Computed values

According to r²SCAN molecular dynamics, the recoil ejection of OH from the surface of rearranged form of amorphous SiO2 with OH (one run with OH recoiling as a unit at an initial 7.304 eV along the outward normal, bound to the surface by 1 O–Si bond, its O starting 0.31 Å below the uppermost atom, 1.45 nm² supercell at 0 K) (remark: a learned potential made the glass) has a spin magnetic moment within the atom-centered spheres of the OH at 6.19 fs into the trajectory of 0.00 μB, a spin magnetic moment within the atom-centered spheres of the OH at 13.68 fs into the trajectory of 0.00 μB, a spin magnetic moment within the atom-centered spheres of the OH at 22.63 fs into the trajectory of 0.43 μB, a spin magnetic moment within the atom-centered spheres of the OH at 36.13 fs into the trajectory of 0.64 μB and a spin magnetic moment within the atom-centered spheres of the OH at 54.13 fs into the trajectory of 0.69 μB.